crystal  space group  case  theory  strain component in the direction normal to (001) [%]
ScBa2BiO6  P4/mmm  +1.5% biaxial strain in the (001) plane  DFT-PBEsol  -0.779
CdTeMoO6  P-42_1m  +1.2% biaxial strain in the (001) plane  rev-vdW-DF2  -0.829
lithium hexafluoromanganate(IV) (Li2MnF6)  P4_2/mnm  -1.6% biaxial strain in the (001) plane  DFT-PBEsol  0.895
ordered CoGe0.4Si0.6  P4/mmm  +2.25% biaxial strain in the (001) plane  DFT-PBEsol  -3.468
Pb3SnTe4  P4/mmm  -2.4% biaxial strain in the (001) plane  DFT-PBE  0.155
Ni7Au  P4/mmm  -1.5% biaxial strain in the (001) plane  DFT-PBE  1.978
ordered Ta0.5Nb0.5Ir  P4/mmm  +0.8% biaxial strain in the (001) plane  DFT-PBEsol  -0.656
KMgSb  P4/nmm  -1% biaxial strain in the (001) plane  DFT-PBE  0.764
Fe  I4/mmm  +1.6% biaxial strain in the (001) plane  DFT-PBE  -1.203
V3Fe3Co2  P-4m2  +0.5% biaxial strain in the (001) plane  DFT-PBEsol  -0.510
NiGa2Se4  I-42m  -0.5% biaxial strain in the (001) plane  DFT-PBE  0.493
iridium oxide (IrO2)  P4_2/mnm  -1.5% biaxial strain in the (001) plane  DFT-PBE  0.942